Simulation summary

* RuPt2NiAl4 intermetallic (Cmmm, #65): PBEsol electronic DOS in a window of about ±0.2 eV centered on the Fermi energy 0.330 states/eV per atom
* Ag3LaGa2O6 (C2/m), -1% uniaxial strain along [100]: r2SCAN V/N 13.9 Å^3/atom
* Hg2Cd2STe3 (Pmmm, #47): GAM formation energy per atom 0.02 eV atom⁻¹
* vacancy-ordered double perovskite rubidium hexabromopalladate: HSE06+D3(BJ) computed minimum direct band gap 1.365 eV